Compound  Symmetry  Functional  Mean bond length between the Sn site and its 12 nearest neighbours [angstrom]
Ag2 Co3 Sn1  C2/m  PBEsol  2.862